DFT results

Q: What does DFT-PBEsol give for Cu4CdZnSn2S8 [P-42m] (+1% biaxial strain in the (001) plane)?
A: The computed E_gap is 0.0 eV.

Q: What does DFT-PBEsol give for MnFe2Ni9 [P-3m1]?
A: The formation energy from the elements is -0.1 eV per atom.

Task: estimate the DFT-PBEsol result for zirconium silicate [F-43m].
Answer: static k value 4
When ZrSiO4 (phase not stated) is measured, the static permittivity is 11.5 (298 K).

Task: estimate the DFT (LDA) result for ordered CdSe0.5Te0.5 [P3m1].
Answer: bulk modulus 49 GPa